First-principles data

* B<sub>6</sub>PN<sub>5</sub> (space group P31m): r2SCAN average ε<sub>∞</sub> 5.403, isotropically averaged refractive index n(λ → ∞) 2.324, optical anisotropy Δn (n<sub>e</sub> − n<sub>o</sub>) 0.041
* Cs2ClBr (space group R-3m): PBEsol average ε<sub>∞</sub> 2.470
* CdTiPAs (space group R3m): PBEsol (remark: doubtful) average ε<sub>∞</sub> 15.75
* BaSr<sub>2</sub>Ti<sub>3</sub>O<sub>9</sub> (space group P-3m1): PBE average ε<sub>∞</sub> 6.476, isotropically averaged refractive index n(λ → ∞) 2.545